{"compound": "unsupported 6-cation-layer Hf0.5Zr0.5O2 (111) slab cleaved from the monoclinic P21/c phase", "system": "Hf and Zr in alternate planes, bare, doped with 1 Ti for Hf per 49 Å² cell, dopants in the outermost cation layer", "method": "r²SCAN on r²SCAN+rVV10 geometries", "remark": "not checked against measurements", "solution energy (taking up rutile TiO2 and giving off monoclinic HfO2) [eV per Ti]": -0.033, "change on doping in the vacuum-level step (face near the dopants minus far face) [eV]": 0.25}